DFT results

crystal  space group  theory  calculated band gap [eV]
KHgInF6  P-31c, #163  r2SCAN  3.58
Ba3Pd2Bi7  Cmmm  r2SCAN+rVV10  0.00
BaCaZn2Ge2  P-3m1, #164  HSE06  0.00
CsTlPb2Br6  R3, #146  HSE06  2.93
Ca2CoIrO6  P21/c, #14  HSE06  1.49
LaPaGe2O8  I-4m2, #119  HSE06  4.60
Sr10Mg4FeMo5O30  P-1, #2  HSE06  1.06
Tl3UF8  I4/mmm, #139  r2SCAN+U  1.48